{"formula": "Ag3SiTe4", "sg": "I-42m", "xc": "MACE-MPA-0 (machine-learned potential)", "C44 [GPa]": 13.39, "VRH Poisson's ratio": 0.374, "longitudinal sound velocity vl (polycrystalline) [km/s]": 2.853, "transverse sound velocity vt of the polycrystalline aggregate [km/s]": 1.281, "Debye temperature from elastic constants [K]": 135.8}